First-principles data

Within RPA@PBEsol, B1 InN (remark: doubtful: it includes the strain energy of another functional's geometry) is found to have an energy of formation of 0.16 eV per atom. In the lab, InN (P63mc) shows a formation enthalpy of -4.2 kcal/mol (298 K). trigonal Hf$_{2}$TeSe$_{6}$ [P$\bar{3}$1m] was studied in HSE06+D3(BJ) (remark: doubtful: it includes the strain energy of another functional's geometry), where its energy of formation equals -1.00 eV per atom. Ba2MgN6C6O6 [R-3] was studied in SevenNet-l3i5 (machine-learned potential), where its energy of formation equals -1.25 eV per atom. rhombohedral Ni$_{5}$CuSb$_{2}$ [R3m] (R3m order with 75% unlike pairs) was studied in hybrid DFT (HSE06) (remark: doubtful: it includes the strain energy of another functional's geometry), where its energy of formation equals -0.09 eV per atom. Within DFT (PBEsol), Ni3Ag2Al [C2/m] is found to have an energy of formation of -0.05 eV per atom. Within DFT (PBEsol), orthorhombic SnSb$_{2}$Se$_{2}$Te$_{2}$ [Imm2] is found to have an energy of formation of -0.14 eV per atom. rhombohedral Ca$_{2}$IrBiO$_{6}$ [R$\bar{3}$] was studied in DFT (r2SCAN) (remark: doubtful: a missing or small moment may come from starting with too little spin, or none), where its energy of formation equals -1.88 eV per atom. orthorhombic TiVGe$_{2}$ [Pmm2] was studied in DFT (PBEsol), where its energy of formation equals -0.37 eV per atom. Within r²SCAN+D3(BJ), Si2C3 [Imma] is found to have an energy of formation of 0.47 eV per atom. cubic NbCo$_{2}$Si [Fm$\bar{3}$m] was studied in DFT-LDA, where its energy of formation equals -0.43 eV per atom. Within DFT (PBEsol), tetragonal Sn$_{6}$Ge$_{2}$TeSe$_{7}$ [I4/mmm] is found to have an energy of formation of -0.36 eV per atom. triclinic Ge$_{3}$PO$_{4}$F$_{3}$ [P1] was studied in DFT (r2SCAN) (remark: doubtful: it includes the strain energy of another functional's geometry), where its energy of formation equals -1.97 eV per atom. MgAg2GeSe4 [I-42m] was studied in hybrid DFT (HSE06), where its energy of formation equals -0.56 eV per atom. rhombohedral Mg$_{2}$Fe$_{3}$In [R$\bar{3}$m] was studied in DFT (r2SCAN), where its energy of formation equals 0.15 eV per atom. rhombohedral SrPtGe$_{2}$ [R$\bar{3}$m] was studied in DFT-LDA (remark: doubtful: it includes the strain energy of another functional's geometry), where its energy of formation equals -0.73 eV per atom. Within SevenNet-0 (machine-learned potential), orthorhombic Ag$_{2}$CdGeSe$_{2}$Te$_{2}$ [Fmm2] is found to have an energy of formation of -0.26 eV per atom. tetragonal MgLaAgSn$_{2}$ [I$\bar{4}$m2] was studied in DFT (PBEsol), where its energy of formation equals -0.49 eV per atom. Ba3La6CoCu2 [P-31m] (P-31m order with 33% unlike pairs) was studied in r²SCAN+rVV10, where its energy of formation equals 0.10 eV per atom. Within DFT (PBEsol), HfNb2Si3Ge3 [C2] is found to have an energy of formation of -0.55 eV per atom. Within DFT (PBEsol), orthorhombic Mo$_{3}$MnIr$_{4}$ [Cmmm] is found to have an energy of formation of -0.27 eV per atom. Ir3Pt4 [Imm2] was studied in hybrid DFT (HSE06) (remark: doubtful: it includes the strain energy of another functional's geometry), where its energy of formation equals 0.08 eV per atom. Within DFT (PBEsol), triclinic Ni$_{10}$SeS$_{7}$ [P1] is found to have an energy of formation of -0.33 eV per atom. Fe3Co4Si [I4/mmm] was studied in DFT (r2SCAN), where its energy of formation equals -0.30 eV per atom. Within DFT (r2SCAN), monoclinic CsK$_{2}$Cu$_{3}$C$_{6}$ [C2/m] is found to have an energy of formation of 0.19 eV per atom. Within DFT-LDA, monoclinic Sc$_{6}$Bi$_{2}$SbTe$_{3}$ [C2/m] (remark: doubtful: it includes the strain energy of another functional's geometry) is found to have an energy of formation of -1.08 eV per atom. SnTiHfS₆ [P3m1, No. 156] was studied in DFT-LDA (remark: doubtful: it includes the strain energy of another functional's geometry), where its energy of formation equals -1.20 eV per atom. triclinic Mn$_{2}$FePtNi$_{4}$Pd$_{4}$ [P1] was studied in hybrid DFT (HSE06), where its energy of formation equals -0.44 eV per atom. Within hybrid DFT (HSE06), orthorhombic Ir$_{4}$SiGe [Pmn2$_{1}$] is found to have an energy of formation of -0.42 eV per atom. Within GAM, rhombohedral Pb$_{5}$C$_{2}$Ge$_{3}$ [R3m] (remark: doubtful: it includes the strain energy of another functional's geometry) is found to have an energy of formation of 1.05 eV per atom. Within DFT-LDA, triclinic C$_{5}$H$_{4}$N$_{2}$O$_{3}$Se$_{2}$ [P$\bar{1}$] (remark: doubtful: it includes the strain energy of another functional's geometry) is found to have an energy of formation of -0.43 eV per atom. Within rev-vdW-DF2, trigonal NbPt$_{4}$S$_{4}$Se$_{6}$ [P3m1] is found to have an energy of formation of -0.50 eV per atom. Within PET-OMAD-S (machine-learned potential), In2GaBP4 [I-42m] is found to have an energy of formation of -0.16 eV per atom.